First-principles data

[DFT-r2SCAN] tetragonal Ge₃PdSr (space group I4mm, tetragonal): volume = 20.6 Å³/atom
[DFT-r2SCAN] tetragonal Li₃Pu₂Rh₄ (space group I4/mmm, tetragonal): volume = 16.3 Å³/atom
[DFT-r2SCAN] orthorhombic MgO₅Zn₄ (space group Cmc2₁, orthorhombic): volume = 11.8 Å³/atom
[DFT-r2SCAN] tetragonal CuTa₂ (space group I4/mcm, tetragonal): volume = 15.8 Å³/atom